{"compound": "triclinic PbSnGePAs", "space_group": "P1", "method": "HSE06", "D(E) averaged from about 0.2 eV below to about 0.2 eV above EF [states/eV per atom]": 0.115}
{"compound": "monoclinic Hf2TiTe6", "space_group": "C2/m", "system": "+2% biaxial strain in the (100) plane, other dimensions held", "method": "rev-vdW-DF2", "D(E) averaged from about 0.2 eV below to about 0.2 eV above EF [states/eV per atom]": 0.342, "strain-induced change in total energy [meV per atom]": 3.998, "average in-plane normal stress (+ tensile, − compressive) [GPa]": 1.094}
{"compound": "orthorhombic AgZnCdTlS4", "space_group": "Ama2", "method": "AM05", "remark": "doubtful: it includes the strain energy of another functional's geometry", "formation energy from the elements [eV/atom]": -0.38}
{"compound": "SiSn", "space_group": "P63mc", "method": "LDA", "bulk modulus B [GPa]": 64}